Simulation summary

Crystal; Space group; Functional; Volume [Å³ per atom]
antiperovskite Pd3YB; -; DFT (r2SCAN); 15.8
Zn7O6S; P21; DFT (r2SCAN); 12.7